Formula & Space group & Functional & max. atomic moment [μ_B] & Spontaneous magnetization [T] & Energy change from FM to the most stable non-FM ordering [meV per magnetic atom] \\
\hline
MgTiS2 & R-3m & r²SCAN & 1.29 & 0.00 & -119 \\